In on Hf's site near the interface of amorphous HfO2 on amorphous InGaZn4O7, 6.0 Å into the amorphous HfO2 from interface 2, at a site bonded to 6 O
functional: HSE06
remark: one site in one model; involves a charge at which the stack's own anions bond to each other; this method missed its lab check; includes rebonding
mass-weighted displacement ΔQ between charge states +1 and -1: 11.0 amu^½ Å